| Crystal | Case | Method | Remark | avg. intact Zn-O back-bond ICOHP (after modification, lifted surface Zn bonded to 2 added Cl) [eV] |
|---|---|---|---|---|
| a rearranged form of amorphous InGaZnO4 with OH, after adsorbing 6.9 HCl per nm² | 1.16 nm² cell | r²SCAN+rVV10 | a rebuilt layer, which a real surface needn't reach; from a provisional projection; one patch of a glass that a learned potential made | -1.97 |